Sr2RuZnO6 in I4/m, #87 was studied in HISS, where its bulk modulus K equals 157 GPa.

Within HSE06, NaSrTiNbO6 in F-43m, #216 is found to have a theoretical minimum direct band gap of 3.160 eV.

La2Ni2O7 in Fd-3m, #227 was studied in PET-OMAD-S (machine-learned potential), where its bulk modulus K equals 139 GPa.

C12H14N4O6Zn in P-1, #2 (at 1 GPa) was studied in rVV10, where its effective mass of electrons equals 1.76 m₀.